First-principles data

CsTlHgF6 (P312) was studied in r2SCAN+rVV10, where its ΔE_f equals -2.12 eV per atom.
Within r2SCAN, orthorhombic BeTe (Pnma) is found to have a ΔE_f of -0.31 eV per atom.
Within r2SCAN+rVV10, tetragonal Rb2NaAgBr6 (I4/m) is found to have a ΔE_f of -1.22 eV per atom.
orthorhombic Lu3O4I (Cmcm) was studied in r2SCAN, where its ΔE_f equals -3.36 eV per atom.